DFT results

With DD-PBE0 on HSE06 geometries, we obtain for F on O's site next to Ga on Sn's site in rutile SnO2 [P42/mnm] (charge +1, spin 1/2, about Cs symmetry, nucleus: Sn with 6 O at 2.05 to 2.10 Å, 4.71 Å from the atom with the most spin, mean of 2 alike) (remark: the isotropic part lacks core polarization) a ¹¹⁹Sn isotropic hyperfine parameter of 19.5 MHz and an A$_{dip}$(¹¹⁹Sn) (A∥ = A$_{iso}$ + 2A_dip) of -1.28 MHz.